Compound	Symmetry	Functional	Minimum plasma frequency over all directions [eV]	Intraband plasma frequency maximised over crystal directions [eV]	ωp (E ∥ a) [eV]	Plasma frequency along the b axis [eV]	ωp,c [eV]	Fermi velocity (RMS average) [10⁵ m/s]
ZrSnTe	P4/nmm	r²SCAN	0.81	2.62	2.62	2.62	0.81	4.73
NiCoO3	R-3	r²SCAN	1.49	1.72	1.72	1.72	1.49	1.60
Cu5Sn2	Cmcm	r²SCAN	6.70	7.87	7.80	6.70	7.87	9.98
ZrFe3Si2	C2/m	r²SCAN	1.21	2.19	1.53	2.19	1.21	1.97
HfTaPt6	P63/mmc	r²SCAN	1.99	2.63	2.63	2.63	1.99	2.99
TmCoSi2	Cmcm	r²SCAN	2.82	6.00	5.15	2.82	6.00	5.83
Sr4LaTe5	I4/mmm	r2SCAN+rVV10	0.68	2.45	2.45	2.45	0.68	5.24
Y4Bi3Te	I4/mmm	r²SCAN	3.32	3.39	3.39	3.39	3.32	7.21
Zr5Si2Bi	I4/mcm	r²SCAN	2.30	2.64	2.30	2.30	2.64	2.39
Zr3Si	P42/n	r²SCAN	1.38	1.72	1.38	1.38	1.72	1.29
Y2CuGe4	Amm2	r2SCAN+rVV10	2.41	4.81	4.81	4.52	2.41	6.71
Nb8Fe	Fmmm	r2SCAN+rVV10	3.88	4.22	3.99	4.22	3.88	3.13
Zr2Au	I4/mmm	r²SCAN	3.55	3.72	3.72	3.72	3.55	5.17
antiperovskite La3PbC	-	r2SCAN+rVV10	2.94	2.94	2.94	2.94	2.94	4.38
Pr2PdGa7	P-4m2	PBEsol	2.89	3.94	3.94	3.94	2.89	5.38
Ti3ON3	I-43m	r²SCAN	2.07	2.07	2.07	2.07	2.07	2.96